Computed values

According to optB86b-vdW, Sn2Pt2S2SbSe5 (Cm) (dopants on mutually distant sites) has a density of states within about 0.4 eV of the Fermi energy of 0.295 states/eV per atom. According to PBE+D3(BJ), Te incorporated on the Sb sublattice (site 2 of 2) in Ga2AsSb (R3m) (sublattice concentration 1/8) (remark: doubtful) has a density of states within about 0.4 eV of the Fermi energy of 0.106 states/eV per atom. At the DFT (r2SCAN) level, the (001) marcasite CrSb2 surface (slab thickness = 6.3 Å) (remark: not the ground state) shows a net magnetic moment μ of 1.2 μB/atom. At the DFT-PBE level, the (0001) ω-Zr surface (P6/mmm) (slab thickness = 8.4 Å) shows a work function φ of 3.4 eV. When Zr (α, P63/mmc) is measured, the work function is 4.05 eV. At the DFT-PBE level, Al incorporated on the Ge sublattice in SiGe (Iba2) (sublattice concentration 1/16) shows a density of states within about 0.4 eV of the Fermi energy of 0.143 states/eV per atom. According to DFT-PBEsol, the (010) BiAuO3 surface (Ama2) (slab thickness = 19.8 Å) has a surface energy γ of 0.6 J m⁻². According to r²SCAN+rVV10, ScCd3 (P6_3/mmc) (remark: doubtful: it includes the strain energy of another functional's geometry) has an enthalpy of formation of -0.3 eV/atom. At the DFT (r2SCAN) level, GeSi3C3Sn (P3m1) shows a density of states within about 0.4 eV of the Fermi energy of 0.117 states/eV per atom. According to HSE06@PBE, the (010) SnGeO4 surface (Cmmm) (slab thickness = 13.1 Å) has a computed band gap of 2.5 eV. According to DFT (r2SCAN), Al incorporated on the Si sublattice (site 6 of 6) in SiC (Cm) (sublattice concentration 1/12) (remark: doubtful: the moment doesn't fit the electron count, so bands are partly filled on this k-mesh) has a total spin magnetic moment of the cell of 0.554 Bohr magnetons and a maximum site-projected spin moment of 0.101 Bohr magnetons. According to DFT-PBEsol, a two-dimensional crystal of PtSSe (P3m1) (3 ML) (remark: doubtful: the gap is so narrow that the bands may be crossed or inverted) has a computed band gap of 0.1 eV. According to DFT-PBEsol, Al substituting for Ni in CoPt2NiSi4 (Pm) (1 in 4) has a density of states within about 0.4 eV of the Fermi energy of 0.279 states/eV per atom. At the rSCAN level, InGaO3 (R3c) (remark: doubtful: it includes the strain energy of another functional's geometry) shows an enthalpy of formation of -1.9 eV/atom. At the DFT-PBE level, the (010) Ce2Al2GeSi surface (Imm2) (slab thickness = 4.2 Å) shows an average distance from each atom to its closest neighbor of 2.651 Å, a film thickness (nucleus to nucleus) of 2.610 Å and a shortest interatomic distance of 2.462 Å. According to MACE-MPA-0+D3(BJ) (machine-learned potential), O incorporated on the N sublattice (site 4 of 8) in SiGe5N8 (Pm) (sublattice concentration 1/16) has a substitution energy E_sub of -1.7 eV. According to DFT-PBE, InGa2AlSb2As2 (Cm) has an incompressibility of 50 GPa.